DFT results

Task: estimate the AM05 result for Mo2Cr3C2 (C2/m) (-1.2% uniaxial strain along [100]).
Answer: calculated electronic band gap 0.00 eV

Q: What does DFT (r2SCAN) give for Ni2 Sc1 Si3 (I4/mmm) (+3% uniaxial strain along [100])?
A: The calculated electronic band gap is 0.00 eV.

Task: estimate the DFT (r2SCAN) result for ordered CdS0.5Se0.5 (P3m1).
Answer: calculated electronic band gap 1.20 eV

Task: estimate the HSE06@PBE result for ordered Hg0.5Mg0.5S (R3m).
Answer: calculated electronic band gap 1.71 eV

Q: What does mTASK give for C1 Sn1 Ti2 (Ama2)?
A: The calculated electronic band gap is 0.00 eV.

Q: What does B3PW91 give for ordered AlP0.25As0.75 (Amm2)?
A: The calculated electronic band gap is 2.60 eV.

Q: What does PBEsol+DMFT give for Ni1 Pt1 Se2 (Pnnm) (on the lattice of NiPdSe2)?
A: The calculated electronic band gap is 0.00 eV.

Task: estimate the hybrid DFT (HSE06) result for Al1 La2 Si2 (Immm).
Answer: calculated electronic band gap 0.00 eV

Task: estimate the hybrid DFT (HSE06) result for PbCdSSe (R-3m).
Answer: calculated electronic band gap 1.10 eV

Task: estimate the HSE06@PBE result for Ge2 Hf1 N8 Si3 (Pm).
Answer: calculated electronic band gap 3.98 eV

Task: estimate the vdW-DF-C09 result for Sr2Os4GeP3 (Amm2).
Answer: calculated electronic band gap 0.00 eV

Q: What does HSE06+D3(BJ) give for C10H6As4Se4 (Fmmm)?
A: The calculated electronic band gap is 0.63 eV.

Q: What does DFT (LDA) give for Se2 V1 (R3m) (on the lattice of TaSe2)?
A: The calculated electronic band gap is 0.00 eV.

Q: What does HSE06+D3 give for Cl1 Ga1 S1 (Amm2)?
A: The calculated electronic band gap is 3.88 eV.

Q: What does AM05 give for TaIr2Al5 (I4/mmm)?
A: The calculated electronic band gap is 0.00 eV.

Q: What does DFT (r2SCAN) give for Mg2 S1 Te6 Zn5 (Cm)?
A: The calculated electronic band gap is 1.63 eV.

Task: estimate the hybrid DFT (HSE06) result for Al1 Cu1 Hg2 Se4 (Cm) (-1% uniaxial strain along [001]).
Answer: calculated electronic band gap 0.65 eV

Q: What does DFT (LDA) give for ordered AlAs0.75Sb0.25 (R3m)?
A: The calculated electronic band gap is 0.69 eV.

Task: estimate the DFT (r2SCAN) result for CoPt3Fe4 (C2/m).
Answer: calculated electronic band gap 0.00 eV

Task: estimate the evGW0@r2SCAN result for Ga1 Hg2 Na1 S4 (Fmm2).
Answer: calculated electronic band gap 1.82 eV

Task: estimate the hybrid DFT (HSE06) result for B7N3P3As (Imm2) (+0.8% uniaxial strain along [001]).
Answer: calculated electronic band gap 1.22 eV

Task: estimate the r2SCAN+D3(BJ) result for Al2 Ge1 Se1 (I-42d).
Answer: calculated electronic band gap 1.52 eV

Q: What does hybrid DFT (HSE06) give for Rb2Cd2PBi (P4mm)?
A: The calculated electronic band gap is 0.43 eV.

Task: estimate the DFT (LDA) result for S7 Ta3 Te1 W1 (Pm).
Answer: calculated electronic band gap 0.00 eV